DFT-r2SCAN predicts that a Cu substitutional on Zn (Cu_Zn) in magnesium cadmium zinc sulfide Mg2Cd2ZnS5 [Cm, no. 8] (1 in 5) has a substitution energy of 2.02 eV.

DFT-r2SCAN predicts that a Ge substitutional on In (Ge_In) (site 1 of 2) in intermetallic Pt12PdIn3 [P4/mmm, no. 123] (1 in 6) has a mean density of states in a window of roughly ±0.4 eV centred on EF of 0.782 states/eV per atom.

DFT-PBEsol predicts that a Fe substitutional on Co (Fe_Co) in intermetallic CoCuIn [Cmcm, no. 63] (1 in 8) has a cell length a of 4.032 Å, a cell length b of 8.485 Å, a c-axis lattice parameter of 5.005 Å, an average distance from the impurity site to the 12 nearest atoms of 2.702 Å and a relative change in volume per atom of 0.358 %.

rev-vdW-DF2 predicts that a Cd substitutional on Al (Cd_Al) in intermetallic AuAl [P-31m, no. 162] (1 in 18) (remark: doubtful: it includes the strain energy of another functional's geometry) has a substitution energy of 0.92 eV.